Q: What does r²SCAN give for interstitial Zn in bixbyite In2O3 (Ia-3) (charge +2)?
A: The distance from Zn to O (the 3 nearest O) is 2.09 Å, the stretching force constant between Zn and O (the 3 nearest O) is 2.6 eV/Å², the distance from Zn to O (the 4th to 6th nearest O) is 2.29 Å, the stretching force constant between Zn and O (the 4th to 6th nearest O) is -0.5 eV/Å², the distance from Zn to In (the nearest In) is 2.60 Å and the stretching force constant between Zn and In (the nearest In) is 6.1 eV/Å².

Q: What does r²SCAN give for a Zn atom occupying a Mg lattice site in B1 magnesium monoxide (neutral)?
A: The distance from Zn to O (the 6 nearest O) is 2.13 Å and the stretching force constant between Zn and O (the 6 nearest O) is 1.7 eV/Å².

Q: What does r²SCAN give for a Zn atom occupying a Zr lattice site in monoclinic zirconium(IV) oxide (charge -2)?
A: The distance from Zn to O (the nearest O) is 2.00 Å, the stretching force constant between Zn and O (the nearest O) is 4.1 eV/Å², the distance from Zn to O (the 2nd nearest O) is 2.06 Å, the stretching force constant between Zn and O (the 2nd nearest O) is 1.8 eV/Å², the distance from Zn to O (the 3rd nearest O) is 2.16 Å and the stretching force constant between Zn and O (the 3rd nearest O) is -0.1 eV/Å².